First-principles data

At the r2SCAN+rVV10 with HSE06 band edges level, a germanium antisite on the mercury site (GeHg) in ordered HgGe0.5Si0.5As2 (I-4, #82) (2a site at x = 0, y = 0, z = 0, growth conditions giving the lowest defect formation energy) (remark: further charges may be stable) shows a defect formation energy ΔHD,q (q = +2, EF = EV) of 0.31 eV, a defect formation energy ΔHD,q (q = +1, EF = EV) of 0.39 eV and a defect formation energy ΔHD,q (q = 0, EF = EV) of 0.49 eV.
According to r2SCAN with HSE06 band edges, a silicon antisite on the indium site (SiIn) in Cu1 In1 S4 Si1 (I-4, #82) (at the allowed chemical potentials that minimize its formation energy) has a defect formation energy ΔHD,q (q = +1, EF = EV) of -0.56 eV and a defect formation energy ΔHD,q (q = -1, EF = EV) of 4.00 eV.
According to r2SCAN with HSE06 band edges, an arsenic dopant on a silicon site (AsSi) in beta-K2SO4-type Ba2SiO4 (at the allowed chemical potentials that minimize its formation energy) has a defect formation energy ΔHD,q (q = +1, EF = EV) of -3.03 eV, a defect formation energy ΔHD,q (q = 0, EF = EV) of 1.40 eV, a defect formation energy ΔHD,q (q = -1, EF = EV) of 5.13 eV, a defect formation energy ΔHD,q (q = -2, EF = EV) of 10.87 eV and a defect formation energy ΔHD,q (q = -3, EF = EV) of 15.93 eV.
According to r2SCAN with HSE06 band edges, a hydrogen interstitial defect (H_{i}) in Ag1 La3 S7 Si1 (P6_3, #173) (at the allowed chemical potentials that minimize its formation energy) has a defect formation energy ΔHD,q (q = +1, EF = EV) of 0.21 eV, a defect formation energy ΔHD,q (q = 0, EF = EV) of 2.50 eV and a defect formation energy ΔHD,q (q = -1, EF = EV) of 3.40 eV.
According to r2SCAN with HSE06 band edges, a vacant selenium site (VSe) in pyrite-type MgSe2 (at the allowed chemical potentials that minimize its formation energy) has a defect formation energy ΔHD,q (q = 0, EF = EV) of 1.28 eV, a defect formation energy ΔHD,q (q = -1, EF = EV) of 3.38 eV and a defect formation energy ΔHD,q (q = -2, EF = EV) of 5.49 eV.
At the r2SCAN with HSE06 band edges level, a sulfur antisite on the selenium site (SSe) in ordered Sc2Se0.5S2.5 (C2/m, #12) (at the allowed chemical potentials that minimize its formation energy) shows a defect formation energy ΔHD,q (q = 0, EF = EV) of -0.04 eV.
According to r2SCAN with HSE06 band edges, F on O's site in Cd4Al6MoO16 (I-43m) (site 8c at 0.11 0.11 0.11, in the growth that favours it most) has a defect formation energy ΔHD,q (q = +1, EF = EV) of -2.49 eV and a defect formation energy ΔHD,q (q = -1, EF = EV) of 6.12 eV.
At the r2SCAN with HSE06 band edges level, Ni on Mg's site in geikielite (MgTiO3) (R-3) (in the growth that favours it most) (remark: further charges may be stable) shows a defect formation energy ΔHD,q (q = +4, EF = EV) of -3.83 eV, a defect formation energy ΔHD,q (q = +3, EF = EV) of -2.93 eV, a defect formation energy ΔHD,q (q = +2, EF = EV) of -3.15 eV, a defect formation energy ΔHD,q (q = +1, EF = EV) of -1.57 eV, a defect formation energy ΔHD,q (q = 0, EF = EV) of 0.07 eV and a defect formation energy ΔHD,q (q = -1, EF = EV) of 4.64 eV.
At the r2SCAN with HSE06 band edges level, a vacant oxygen site (Va_{O}) in O7 Sr2 V2 (C2/m, #12) (2c site (0, 0, 0.5), most favorable growth conditions for this defect) (remark: further charges may be stable) shows a defect formation energy ΔHD,q (q = +2, EF = EV) of -3.98 eV and a defect formation energy ΔHD,q (q = 0, EF = EV) of 3.87 eV.
At the r2SCAN with HSE06 band edges level, N vacancy in In2(CN2)3 (R-3c) (in equilibrium with the phases into which the crystal would decompose) shows a defect formation energy ΔHD,q (q = +1, EF = EV) of -0.37 eV.
According to r2SCAN+rVV10 with HSE06 band edges, O on As's site in Ca8AsP3I4 (R-3m) (in the growth that favours it most) (remark: further charges may be stable) has a defect formation energy ΔHD,q (q = +1, EF = EV) of -0.35 eV and a defect formation energy ΔHD,q (q = 0, EF = EV) of 1.80 eV.
According to r2SCAN with HSE06 band edges, Pb-site Nd in Cl1 Nb1 O8 Pb2 Se2 (P21, no. 4) (2a position (0.31, 0.45, 0.52), optimal growth conditions for forming this defect) (remark: further charges may be stable) has a defect formation energy ΔHD,q (q = +1, EF = EV) of -1.65 eV.